With DFT (LDA), we obtain for RbLiWO₄ [I4̄, No. 82] (on the lattice of CsLiWO4) a calculated smallest direct gap of 4.332 eV.